| Compound | System | Theory | Remark | Thermochemical threshold at 0 K [eV] |
|---|---|---|---|---|
| gas-phase DEA reaction MnS₂ + e⁻ → MnS + S⁻ | - | PBE0-D3(BJ)//ωB97X-D3(BJ) | not checked against measurements | 0.87 |
| the gas-phase dissociative electron attachment e⁻ + Ga(OSiH3) → Ga⁻ + SiH3O | - | ωB97M-V//ωB97X-D3(BJ) | not checked against measurements; an atom's spin-orbit lowering may be too small | 4.81 |
| gas-phase dissociative electron attachment e⁻ + Ni(OMe) → Ni⁻ + OCH3 | - | B2GP-PLYP-D3(BJ)//ωB97X-D3(BJ) | not checked against measurements; spin-contaminated; an electronic state is unsure | 0.97 |
| OH⁻ + InF₂ fragmentation channel in DEA to gaseous InF₂(OH) | - | B2GP-PLYP-D3(BJ)//ωB97X-D3(BJ) | not checked against measurements | 1.64 |
| gas-phase dissociative ionization e⁻ + SiH3(CH2tBu) → SiH3 + CH2tBu⁺ (rearranged) + 2 e⁻ | - | ωB97M-V//ωB97X-D3(BJ) | not checked against measurements | 10.04 |
| gas-phase ion-pair formation e⁻ + Ga(vinyl)2 → Ga(vinyl)⁺ + C2H3⁻ + e⁻ | - | r2SCAN-D4//ωB97X-D3(BJ) | not checked against measurements | 9.05 |
| ion-pair dissociation of gaseous SrI into Sr⁺ and I⁻ by electron impact | - | PBE0-D3(BJ)//ωB97X-D3(BJ) | not checked against measurements; the neutral has a lower form | 5.68 |
| dissociative electron attachment to gas-phase Ga(PH₃) giving Ga⁻ + PH₃ | - | CCSD(T)//ωB97X-D3(BJ) | not checked against measurements; an atom's spin-orbit lowering may be too small | -0.10 |
| gas-phase electron-impact dissociative ionization e + ReOBr → ReBr⁺ + O + 2e | - | B2GP-PLYP-D3(BJ)//ωB97X-D3(BJ) | not checked against measurements; includes a large, rough spin-orbit shift | 14.60 |
| gas-phase DEA reaction Si₂H₆ + e⁻ → Si₂H₅ + H⁻ | - | r2SCAN-D4//ωB97X-D3(BJ) | not checked against measurements | 2.91 |
| gas-phase dissociative ionization e⁻ + Mo(PhEt)(CO)3 → Mo(PhEt)(CO)2 + CO⁺ + 2 e⁻ | PhEt: ethylbenzene | r2SCAN-D4//ωB97X-D3(BJ) | not checked against measurements | 16.33 |
| reaction BH(AsH₃)(g) + e⁻ → BH⁻(g) + AsH₃(g) | - | r2SCAN-D4//ωB97X-D3(BJ) | not checked against measurements; a ground state's spin is unsure; a species has a lower, rearranged form; the neutral has a lower form | 0.52 |
| reaction CrO₂Br(g) + e⁻ → CrO₂⁻(g) + Br(g) | - | CCSD(T)//ωB97X-D3(BJ) | not checked against measurements; some of this molecule's thresholds have a large triples correction; spin-contaminated | 0.63 |
| the gas-phase ion-pair formation e⁻ + Ta(NtBu)(OH)2 → Ta(NtBu)(OH)⁺ + OH⁻ + e⁻ | - | B2GP-PLYP-D3(BJ)//ωB97X-D3(BJ) | not checked against measurements | 10.25 |
| the gas-phase dissociative ionization e⁻ + BBr3(PMe3) → BBr2(PMe3)⁺ + Br + 2 e⁻ | - | r2SCAN-D4//ωB97X-D3(BJ) | not checked against measurements | 9.35 |
| electron-impact fragmentation of CH₃Br gas into the cation CH₂Br⁺ and the atomic anion H⁻ | - | CCSD(T)//ωB97X-D3(BJ) | not checked against measurements | 12.10 |